First-principles data

With DFT (r2SCAN), we obtain for Bi2Se2S (R-3m, no. 166) a splitting between the top two valence bands at the VBM of 1.37 eV.